Calculated properties

Compound; Case; Method; Remark; Hf 4f7/2 relative binding energy (substrate line set to zero) [eV]
bare m-HfO2(001) surface; "surface Hf atom (bonded to 6 O; 0.8 Å below the adsorbate-free surface's top heavy atom) beside intact adsorbed BF3, areal coverage of 0.95 per square nanometer"; HSE06 ΔSCF on r2SCAN+rVV10 geometries; "its lab check passed, but had no case like this; the surface is metastable, as it has a lower form; partly dissociated, with a bond stretched by over 18%; at best metastable, as a reacted form is lower; a bond of the surface opens; less sure for a transition metal in a compound"; 0.08